Computed values

* O vacancy near the amorphous HfO$_2$/amorphous InGaZn$_4$O$_7$ interface, 2.7 Å into the amorphous InGaZn4O7 from interface 1: HISS (remark: one site in one model; shallow levels aren't counted; includes a wider rearrangement of the stack; a lower structure may be missing) q for E$_{VBM}$ ≤ E$_F$ ≤ E$_{CBM}$ in a-InGaZn$_4$O$_7$ 2 e
* V_O with 2 added F near the a-Al$_2$O$_3$/a-InGaZn$_4$O$_7$ interface, 1.0 Å into the amorphous InGaZn4O7 from interface 1: hybrid DFT (HSE06) (remark: one site in one model; shallow levels aren't counted) q for E$_{VBM}$ ≤ E$_F$ ≤ E$_{CBM}$ in a-InGaZn$_4$O$_7$ 0.00 e